First-principles data

Compound  Symmetry  Method  Result
Bi2 Na4 O1  P2/m  optB88-vdW  theoretical band-gap energy 0.00 eV
Mn3FeCo4  P4/mmm  DFT-PBEsol  mean spin polarisation of the phonon-limited current 17 %; maximum spin polarization of the phonon-limited current over all directions 25 %; magnitude of the mean spin polarization P of the phonon-limited conductivity 17 %; phonon-limited resistivity along the most conductive direction at 300 K 10.94 μΩ·cm